Relaxed structures from a DFT study of the gas-phase protolysis SiF4 + PH3 → PH2SiF3 + HF

They can include metastable forms and fragments. Learned potentials proposed many of the starting structures.

A free molecule (3 F, 2 H, 1 P and 1 Si atoms, singlet), relaxed in ωB97X-D3(BJ):
7
pbc="F F F"
F 0.049 0.893 1.56
Si 0.561 -0.151 0.484
F 0.61 -1.563 1.2
F 2.045 0.26 0.113
P -0.681 -0.26 -1.339
H -0.713 1.155 -1.449
H -1.872 -0.333 -0.569
